Simulation summary

compound  case  functional  remark  binding energy (positive if bound) relative to interstitial F 8.6 Å into the Si0.25Ge0.75 (Fermi level at the VBM of Si0.25Ge0.75) [eV]  binding energy (positive if bound) relative to interstitial F 8.6 Å into the Si0.25Ge0.75 (Fermi level at mid-gap of Si0.25Ge0.75) [eV]  binding energy (positive if bound) relative to interstitial F 8.6 Å into the Si0.25Ge0.75 (Fermi level at the CBM of Si0.25Ge0.75) [eV]
Ge dangling bond (backed by two Si and one Ge) with added F near the interface of SiO2 on relaxed Si0.25Ge0.75(001)  d_int = 1.4 Å (in Si0.25Ge0.75, from interface #1)  r2SCAN  one site in one model; the site was built around H, so may be tight; a lower structure may be missing; not checked against measurements  2.01  1.77  1.35